{"formula": "Zr₂Y₂O₇(010) surface", "sg": "No. 12", "case": "slab thickness = 9.4 Å", "xc": "r2SCAN+D3(BJ)-ATM", "ionization potential (IP) [eV]": 6.0}
{"formula": "YCu4Ga6", "sg": "P-6m2", "case": "Ge substituting for Ga (12-fold site), 1 in 18", "xc": "HSE06", "mean density of states in a window of roughly ±0.4 eV centred on EF [states/eV per atom]": 0.278}
{"formula": "V₂Ta₂SrO₁₁", "sg": "No. 8", "case": "Nb_V defect (site 2 of 2), 1 of 4 replaced", "xc": "r2SCAN50", "computed maximum gap around the Fermi energy [eV]": 7.683, "computed energy gap between occupied and unoccupied states [eV]": 7.683}
{"formula": "RhTi₂Si₂", "sg": "No. 127", "xc": "vdW-DF3-opt1", "remark": "doubtful: it includes the strain energy of another functional's geometry", "heat of formation [eV/atom]": -0.9}
{"formula": "PdRh₄", "sg": "No. 71", "xc": "PBEsol+DMFT", "maximum PM-phase persistent d-shell moment [μ_B]": 0.179, "largest instantaneous d-shell magnetic moment [μ_B]": 1.329, "quasiparticle mass renormalisation": 1.248}
{"formula": "Sn₄Se₃SC₄N₄F₄", "sg": "No. 6", "xc": "B3LYP", "remark": "doubtful: it includes the strain energy of another functional's geometry", "enthalpy of mixing ΔH_mix from the Pnma end members SnSCNF and SnSeCNF [meV/atom]": 0.005}
{"formula": "Zr3Ag5", "sg": "P4/mmm", "case": "(110) surface, 9.4 Å film", "xc": "HSE06", "computed VBM–CBM gap [eV]": 0.0}
{"formula": "Mg2RuH6", "sg": "Fm-3m", "case": "(111) surface, 15.2 Å film", "xc": "HSE12", "computed minimum vertical band gap [eV]": 4.959}
{"formula": "ordered GaP₀.₁₂₅As₀.₈₇₅", "sg": "No. 146", "case": "Al_Ga defect (site 2 of 4), 1 of 16 replaced", "xc": "PBEsol", "remark": "doubtful: it includes the strain energy of another functional's geometry", "energy of substitution [eV]": -0.2}
{"formula": "CuAsTe₃", "sg": "No. 4", "case": "S_As defect, 1 of 8 replaced", "xc": "HSE06", "energy of substitution [eV]": 0.6}
{"formula": "PtSn₄S₃Se₇", "sg": "No. 8", "case": "sheet, 2-layer slab", "xc": "SCAN+rVV10", "remark": "doubtful", "electron affinity (EA) [eV]": 5.2}
{"formula": "AlCe₃C", "sg": "No. 221", "case": "Sn_Al defect, 1 of 8 replaced", "xc": "PBEsol", "mean density of states in a window of roughly ±0.4 eV centred on EF [states/eV per atom]": 2.820, "DOS spin polarization near EF [%]": 24.99, "net μ_spin per cell [μ_B]": 9.551, "largest local spin magnetic moment μ_spin [μ_B]": 0.316}